First-principles data

Task: estimate the DFT (r2SCAN) result for an ordered alloy with Ga on 1 of 8 In sites in InP (indium phosphide) [F-43m, #216] (In7GaP8 (F-43m), uncharged cell, stretched in the [111] direction with all other strains free to relax).
Answer: shortest Ga-P distance (among the unstrained crystal's neighbours, at the highest stress) 2.41 Å, longest Ga-P distance (among the unstrained crystal's neighbours, at the highest stress) 2.94 Å, shortest In-P distance (among the unstrained crystal's neighbours, at the highest stress) 2.57 Å and longest In-P distance (among the unstrained crystal's neighbours, at the highest stress) 2.85 Å